DFT results

r²SCAN+rVV10 gives HfI4 adsorbed on a full inhibitor layer of trimethoxy(propyl)silane (bound by Si(nPr)(OMe)3 → SiC5H13O2* + CH2O* + ½ H2; 2.0 per nm²), less one molecule per cell, on bare (110) face of tungsten (1.48 nm² surface unit cell) (remark: not checked against measurements; the reference layer relaxed to a lower form) an adsorption energy for molecular (undissociated) adsorption, negative if favorable of -4.64 eV. r²SCAN+rVV10 predicts that a free-standing (111) slab of monoclinic (P21/c) HfO2 with 5 cation layers (1 O adsorbed as peroxide per 49 Å² cell on each surface) (remark: not checked against measurements) has a surface energy per unit area (mean of both faces, relative to the crystal and free O2 at 0 K) of 1.81 J m⁻², an energy above the monoclinic bulk (space group P21/c), with O2 referenced to the free molecule at 0 K of 547.7 meV per cation, an E_ads per O bound as peroxide (vs. bare film + O2, negative if favorable) of 0.230 eV, a size of the vacuum-level shift from one face to the other of 0.00 eV and an ionization energy shift with respect to the bare film (referenced to the bulk band edge, average of both faces) of 0.23 eV. rev-vdW-DF2//r²SCAN+rVV10 predicts that the reaction Si2H6(g) → Si2H5* + H* (dissociative adsorption) at neighbouring atoms of two dimers in one row (bare Ge and bare Ge) on clean (001) surface of silicon with 2×1 periodicity (surface cell area 2.36 nm²) (remark: not checked against measurements) has an adsorption energy of the reactant before it reacts (negative values mean binding) of -0.58 eV. LAK on r²SCAN geometries gives an In atom (bonded to 5 O at 2.03 to 2.28 Å) in amorphous InGaZnO4 of low density (5.24 g/cm³) (defect-free, quenched sample 6) (remark: such values missed their lab check, which had only other elements; a learned potential made the glass) a C_Q(¹¹⁵In) of -385 MHz. r²SCAN on r²SCAN+rVV10 geometries gives a surface Ni atom (bonded to 6 Al and 4 Ni, and to Se of the adsorbate; level with the adsorbate-free surface's top heavy atom) beside intact adsorbed H2Se on bare NiAl (110) substrate (coverage 1.08 × 10¹⁴ cm⁻²) (remark: at best metastable, as a reacted form is lower) a ground-state q_Bader(Ni) of -1.32 e and a Q_Bader of Ni (final state, incl. core-hole charge) of -0.54 e. unimolecular rate theory on ωB97M(2)//PBE0-D3(BJ) predicts that gaseous AlH2Cl (10 Pa in 100 Pa of N2) (remark: the same calculation in ωB97M-V missed its lab check on main-group rates) has a log10 k_uni (k_uni in s⁻¹, summed over all one-step decomposition channels) at 100 °C of -31.1, a log10 k_uni (k_uni in s⁻¹, summed over all one-step decomposition channels) at 200 °C of -22.1, a log10 k_uni (k_uni in s⁻¹, summed over all one-step decomposition channels) at 300 °C of -16.3 and a log10 k_uni (k_uni in s⁻¹, summed over all one-step decomposition channels) at 400 °C of -12.3. DD-r²SCAN predicts that the point defect Te_O in baddeleyite (zirconia) (charge-state-specific ground-state geometry) (remark: not checked against measurements) has a charge-state -1 relaxation volume, Fermi level pinned to the valence band edge of 14.5 Å^3 and a defect relaxation volume in charge state -1 at EF = E_CBM of 14.2 Å^3. r²SCAN with spin–orbit coupling predicts that HfMo2 (space group P63/mmc) (r2SCAN structure) has a ρ₀λ product along a (constant mean free path approximation) of 14.3 ×10⁻¹⁶ Ω m², a product of bulk resistivity and electron mean free path for current along c, with constant mean free path of 17.6 ×10⁻¹⁶ Ω m² and a ρ·λ (constant-MFP model, with ρ taken as 3/Tr σ) of 15.2 ×10⁻¹⁶ Ω m². LC-ωPBE-D3(BJ)/SMD//B3LYP-D4 predicts that Ti–O bond cleavage in the titanium silicate cluster model Ti(OH)3–OSi(OH)3 by HF with H3O⁺ in aqueous solution (reactants plus 3 explicit H2O, preformed etchant complex conc. 1 M, incoming group attaches to the metal first) (remark: this method missed its lab check; the change with temperature is unreliable; the metal has fewer neighbors than in many solids, so may react far more easily than its film; the metal may hold too few waters; ωB97M-V's barriers on metals are below measured ones; forms with a further bridge, which can be much lower, were left out) has a log10(k_Eyring/s⁻¹) per bond at 80 °C with 1 mol/L pre-associated etchant of 7.5. r²SCAN predicts that the (In_Si–Au_Si) defect complex in silicon (Si) (spin state with total moment 1 μB for defect charge -1 and 0 μB for defect charge -2) (remark: one charge would lose its carrier to a band; from an extrapolated curve; such barriers missed their lab check, and real ones can be far lower) has a classical electron capture barrier at charge -1 from the configuration coordinate diagram of 0.14 eV. r²SCAN+rVV10 predicts that GeH4 adsorbed on hydroxylated hexagonal La2O3(0001), with 10.0 OH per nm² (coverage 0.83 per nm², intact) (remark: not checked against measurements; one of several forms of this termination; the surface is metastable, as it has a lower form) has a binding energy to the surface (negative if bound) of -0.35 eV. RPBE//rev-vdW-DF2 predicts that the surface reaction COOH* → CO2* + H* on the Si-terminated PtSi(011) surface (axes b < a < c) (remark: not checked against measurements) has a ΔE_rxn (species adsorbed separately) of -0.50 eV.